Within DFT (r2SCAN), orthorhombic AgSbF$_{7}$ (Pnma) is found to have an average Bader volume of Ag of 14.8 Å3, an average Bader volume of Sb of 8.2 Å3 and an average Bader volume of F of 15.9 Å3.